Computed values

Formula, Case, Functional, Remark, C height above the topmost atoms of the clean surface [Å], Shortest C–Ni distance [Å], Shortest C–Al distance [Å], C Bader charge [e]
subsurface interstitial C under the Al-terminated NiAl(100) surface, "1.5 C atoms/nm², most stable site up to 2.15 Å deep", rev-vdW-DF2, "a host atom moved far off its site; metastable, as a structure with a displaced host atom lies lower", -0.78, 1.98, 2.01, -1.55